We ran RPBE//rev-vdW-DF2 on AlI3 adsorbed on Cu(111) (remark: the same calculation in rev-vdW-DF2 missed its lab check) and found that its binding energy to the surface (negative if bound) is -0.95 eV and its formation energy E_f with respect to solid aluminum and gaseous HI and H2 is -3.63 eV.